DFT results

monoclinic hafnium oxide (#14), interstitial N atom neighboring a Nb-on-Hf substitution, charge -1, spin 1/2, about C1 symmetry, nucleus: Nb with 7 O at 2.00 to 2.33 Å and 1 N at 2.10 Å, part of the defect and with the most spin by HSE (remark: transition-metal guests' couplings missed their lab check; this charge is never the stable one; much of the isotropic part may be the PAW potential's error; the PAW potential put a test molecule's isotropic part far off; the orbital term is left out, and may be large) → principal ⁹³Nb hyperfine value (smallest in size) -89.9 MHz, principal ⁹³Nb hyperfine value (middle in size) -256 MHz, principal ⁹³Nb hyperfine value (largest in size) -446 MHz, core-polarization part of the isotropic ⁹³Nb hyperfine coupling -49.1 MHz